Cd$_{5}$MgSTe$_{5}$ [#156], point defect Cd$_\text{Te}^{0}$ (site 1 of 5), 36-atom cell, from the pure elements by DFT (PBEsol) (remark: doubtful) -> defect formation enthalpy ΔH$_{f}$ 3.01 eV
Pb$_{7}$SSe$_{2}$Te$_{4}$ [#1], point defect Pb$_\text{i}^{0}$, 28-atom cell, from the pure elements by DFT-LDA (remark: doubtful: it includes the strain energy of another functional's geometry) -> defect formation enthalpy ΔH$_{f}$ 1.82 eV